Compound; Space group; System; Functional; Remark; Result
Pd3PtFe4; Cmmm, no. 65; Pd_Fe[0], 32-atom cell, from the pure elements; r2SCAN+rVV10; doubtful: it includes the strain energy of another functional's geometry; formation energy -0.02 eV
Mg3Ca4H14; P-62m, no. 189; V_H[0] (12-fold site), 63-atom cell, from the pure elements; HSE06; doubtful: it includes the strain energy of another functional's geometry; formation energy 1.34 eV
Ni2Ge; P6_3/mmc, no. 194; -; LDA; -; density of states within about 0.4 eV of the Fermi level 0.539 states/eV per atom
Sc2SiO5; I4_1/amd, no. 141; -; PBEsol; -; volume 12.3 Å³/atom
PtFe4Hf; F-43m, no. 216; V_Hf[0], 24-atom cell, from the pure elements; HSE06; doubtful: it includes the strain energy of another functional's geometry; formation energy 3.43 eV
CuNi2Sb; -; (110) slab, about 10 Å thick; MS-PBEl; -; density of states within about 0.2 eV of the Fermi level 0.587 states/eV per atom
Zr3TaSe8; C2/m; -; r2SCAN+D3(BJ); -; "lattice constant a 13.97 Å; lattice constant b 3.695 Å; lattice constant c 12.84 Å; density 6.133 g/cm³; mean distance to the nearest neighbour 2.643 Å; β of the conventional cell 117.5 °"
Al3ZnSc3Ge2; P31m, no. 157; Sn_Ge, 1 in 6; LDA; -; density of states within about 0.4 eV of the Fermi level 0.487 states/eV per atom